Co3Ni4 in Cmcm by r2SCAN meta-GGA -> density ρ 9.21 g/cm^3, ΔE vs. competing phases 5 meV atom⁻¹, cohesive energy per atom 4.70 eV atom⁻¹, N(EF) 0.66 per eV per atom
NiPtS2 in Pmmm by r2SCAN+rVV10 -> density ρ 7.80 g/cm^3, ΔE vs. competing phases 35 meV atom⁻¹, cohesive energy per atom 4.77 eV atom⁻¹, N(EF) 0.08 per eV per atom
Au2(O2)F6 in P-1 by r2SCAN+rVV10 -> density ρ 6.43 g/cm^3, ΔE vs. competing phases -5 meV atom⁻¹, cohesive energy per atom 2.81 eV atom⁻¹
K2ZnO(O2) in Cmc2_1 by r2SCAN meta-GGA -> density ρ 3.02 g/cm^3, ΔE vs. competing phases 160 meV atom⁻¹, cohesive energy per atom 3.12 eV atom⁻¹
NbInSn in Fdd2 by r2SCAN meta-GGA -> density ρ 8.69 g/cm^3, ΔE vs. competing phases 89 meV atom⁻¹, cohesive energy per atom 4.08 eV atom⁻¹, N(EF) 0.37 per eV per atom
Fe3Co2Si3 in I-42d by r2SCAN meta-GGA -> density ρ 7.29 g/cm^3, ΔE vs. competing phases 51 meV atom⁻¹, cohesive energy per atom 4.99 eV atom⁻¹, N(EF) 0.32 per eV per atom
infinite-layer LaNiO2 by r2SCAN meta-GGA -> density ρ 7.26 g/cm^3, ΔE vs. competing phases 145 meV atom⁻¹, cohesive energy per atom 6.02 eV atom⁻¹, N(EF) 0.10 per eV per atom
CoMoTeO6 in P21212 by r2SCAN+U+rVV10 -> density ρ 5.44 g/cm^3, ΔE vs. competing phases 12 meV atom⁻¹
Bi2CuCoO6 in Pnma by r2SCAN+U+rVV10 -> density ρ 8.04 g/cm^3, ΔE vs. competing phases 39 meV atom⁻¹
BaTiO in P-1 by r2SCAN meta-GGA -> density ρ 4.23 g/cm^3, ΔE vs. competing phases 97 meV atom⁻¹, cohesive energy per atom 5.04 eV atom⁻¹, N(EF) 0.37 per eV per atom
ScSiBi4 in P-1 by r2SCAN+rVV10 -> density ρ 8.45 g/cm^3, ΔE vs. competing phases 94 meV atom⁻¹, cohesive energy per atom 3.41 eV atom⁻¹, N(EF) 0.33 per eV per atom
Ag3Cd2Al3O8 in P-4 by r2SCAN meta-GGA -> density ρ 5.84 g/cm^3, ΔE vs. competing phases 112 meV atom⁻¹, cohesive energy per atom 4.60 eV atom⁻¹
Fe2HfO5 in P-1 by r2SCAN+U -> density ρ 6.33 g/cm^3
V5O6 in P3112 by r2SCAN meta-GGA -> density ρ 5.25 g/cm^3, ΔE vs. competing phases 6 meV atom⁻¹, cohesive energy per atom 6.13 eV atom⁻¹
V3BO in Cmcm by r2SCAN meta-GGA -> density ρ 6.03 g/cm^3, ΔE vs. competing phases 113 meV atom⁻¹, cohesive energy per atom 5.81 eV atom⁻¹, N(EF) 0.52 per eV per atom
Li4C3 in C2/m by r2SCAN meta-GGA -> density ρ 1.55 g/cm^3, ΔE vs. competing phases -34 meV atom⁻¹, cohesive energy per atom 4.27 eV atom⁻¹
YMoSbO7 in P-3 by r2SCAN+rVV10 -> density ρ 4.62 g/cm^3, ΔE vs. competing phases 93 meV atom⁻¹, cohesive energy per atom 5.67 eV atom⁻¹
MnWO4(SeO3) in P2_1/c by r2SCAN+U+rVV10 -> density ρ 5.91 g/cm^3, ΔE vs. competing phases 85 meV atom⁻¹
GeSi2Se6 in Cmce by r2SCAN+rVV10 -> density ρ 4.18 g/cm^3, ΔE vs. competing phases 2 meV atom⁻¹, cohesive energy per atom 3.76 eV atom⁻¹
Zn3Mo2N4 in R-3m by r2SCAN meta-GGA -> density ρ 7.91 g/cm^3, ΔE vs. competing phases 46 meV atom⁻¹, cohesive energy per atom 4.21 eV atom⁻¹, N(EF) 0.00 per eV per atom
TaIrSn in F-43m by r2SCAN meta-GGA -> density ρ 13.75 g/cm^3, cohesive energy per atom 6.73 eV atom⁻¹
Co3Ag3Sb4 in Pm by r2SCAN+rVV10 -> density ρ 9.16 g/cm^3, ΔE vs. competing phases 75 meV atom⁻¹, cohesive energy per atom 3.57 eV atom⁻¹, N(EF) 0.44 per eV per atom
Hf2C in P4_2/mnm by r2SCAN meta-GGA -> density ρ 12.50 g/cm^3, cohesive energy per atom 7.48 eV atom⁻¹, N(EF) 0.505 per eV per atom
HfV2Co in R-3m by r2SCAN meta-GGA -> density ρ 9.59 g/cm^3, ΔE vs. competing phases 97 meV atom⁻¹, cohesive energy per atom 5.22 eV atom⁻¹, N(EF) 0.75 per eV per atom